First-principles data

Q: What does r2SCAN give for PdSrP$_2$ in Cmcm?
A: The width of hyperbolic range is 0.00 eV and the mean interband ε2 from 800 to 2500 nm is 29.

Task: estimate the r2SCAN result for PtYb$_2$Ge$_6$ in Amm2.
Answer: width of hyperbolic range 0.00 eV and mean interband ε2 from 800 to 2500 nm 47